Computed values

r²SCAN gives half-Heusler LiCdSb a crystal density of 5.49 g cm⁻³, a decomposition energy (negative if stable) of 81 meV per atom and a cohesive energy E_c of 2.13 eV atom⁻¹.
r²SCAN predicts that ZrTiS4 (P2/m) has a crystal density of 3.35 g cm⁻³, a decomposition energy (negative if stable) of 23 meV per atom and a cohesive energy E_c of 5.32 eV atom⁻¹.
r²SCAN+rVV10 gives LaPtSb (P63/mmc) a crystal density of 10.02 g cm⁻³, a decomposition energy (negative if stable) of -90 meV per atom, a cohesive energy E_c of 5.70 eV atom⁻¹ and a density of states at the Fermi level of 0.258 per eV per atom.
LDA predicts that hexagonal HfTcSi (P-62m, #189) has a crystal density of 11.19 g cm⁻³ and a density of states at the Fermi level of 0.28 per eV per atom.
r²SCAN gives cubic LiLaPd2 (Fm-3m, #225) a crystal density of 7.27 g cm⁻³, a decomposition energy (negative if stable) of 152 meV per atom, a cohesive energy E_c of 3.97 eV atom⁻¹ and a density of states at the Fermi level of 0.38 per eV per atom.
r²SCAN predicts that BaTi4S8 (R-3m) has a crystal density of 3.10 g cm⁻³, a decomposition energy (negative if stable) of -10 meV per atom, a cohesive energy E_c of 5.16 eV atom⁻¹ and a density of states at the Fermi level of 0.46 per eV per atom.
r²SCAN gives trigonal CaSn2N2 (P-3m1, #164) a crystal density of 5.52 g cm⁻³ and a decomposition energy (negative if stable) of 80 meV per atom.
LDA gives rhombohedral NbSbS2 (R-3m, #166) a crystal density of 5.80 g cm⁻³ and a density of states at the Fermi level of 0.47 per eV per atom.
GGA-PBEsol gives cubic NaTcO3 (Pm-3m, #221) a crystal density of 5.05 g cm⁻³ and a density of states at the Fermi level of 0.34 per eV per atom.
rev-vdW-DF2 predicts that orthorhombic ZrI2 (Pmn21, #31) has a crystal density of 6.01 g cm⁻³ and a decomposition energy (negative if stable) of -65 meV per atom.
r²SCAN predicts that PtCu4Zn2 (Immm) has a crystal density of 10.92 g cm⁻³, a decomposition energy (negative if stable) of 28 meV per atom, a cohesive energy E_c of 3.66 eV atom⁻¹ and a density of states at the Fermi level of 0.27 per eV per atom.
r²SCAN predicts that trigonal RbBaBeF5 (P3m1, #156) has a crystal density of 4.19 g cm⁻³, a decomposition energy (negative if stable) of 88 meV per atom and a cohesive energy E_c of 5.00 eV atom⁻¹.
r²SCAN gives trigonal Cs2Cd2W3O12 (P3, #143) a crystal density of 5.17 g cm⁻³ and a cohesive energy E_c of 5.33 eV atom⁻¹.
r²SCAN predicts that tetragonal RbKCaAuBi (P4/nmm, #129) has a crystal density of 4.45 g cm⁻³, a decomposition energy (negative if stable) of 97 meV per atom and a cohesive energy E_c of 2.48 eV atom⁻¹.
r²SCAN+rVV10 predicts that cubic SrMgZnTe (F-43m, #216) has a crystal density of 4.54 g cm⁻³, a decomposition energy (negative if stable) of 697 meV per atom, a cohesive energy E_c of 2.37 eV atom⁻¹ and a density of states at the Fermi level of 0.80 per eV per atom.
r²SCAN+rVV10 gives hexagonal Sr2AgPI2 (P63/mmc, #194) a crystal density of 4.78 g cm⁻³, a decomposition energy (negative if stable) of 37 meV per atom and a cohesive energy E_c of 3.64 eV atom⁻¹.
r²SCAN predicts that Cs2TlH2 (R-3m) has a crystal density of 4.37 g cm⁻³, a decomposition energy (negative if stable) of 18 meV per atom, a cohesive energy E_c of 1.83 eV atom⁻¹ and a density of states at the Fermi level of 0.04 per eV per atom.
r²SCAN+rVV10 gives trigonal LiMg4Sn2B6 (P-3m1, #164) a crystal density of 3.99 g cm⁻³, a cohesive energy E_c of 4.30 eV atom⁻¹ and a density of states at the Fermi level of 0.257 per eV per atom.
r²SCAN+rVV10 gives Rb3CuI4 (I-43m) (no spin) a crystal density of 4.38 g cm⁻³ and a cohesive energy E_c of 2.83 eV atom⁻¹.
rev-vdW-DF2 predicts that Sc2PCl2 (P-3m1) has a crystal density of 3.02 g cm⁻³ and a density of states at the Fermi level of 0.29 per eV per atom.
r²SCAN+rVV10 predicts that tetragonal AuI2Br (I4/mcm, #140) has a crystal density of 6.04 g cm⁻³, a decomposition energy (negative if stable) of 39 meV per atom and a cohesive energy E_c of 2.10 eV atom⁻¹.
r²SCAN gives tetragonal ZnPd(CN)4 (P42/mcm, #132) a crystal density of 2.36 g cm⁻³, a decomposition energy (negative if stable) of 314 meV per atom and a cohesive energy E_c of 5.33 eV atom⁻¹.
r²SCAN+D4 gives AuC4N3 (P21/m) a crystal density of 3.55 g cm⁻³ and a decomposition energy (negative if stable) of 595 meV per atom.
r²SCAN predicts that calcium ferrite-type NaScTiO4 has a crystal density of 3.84 g cm⁻³, a decomposition energy (negative if stable) of 25 meV per atom and a cohesive energy E_c of 6.25 eV atom⁻¹.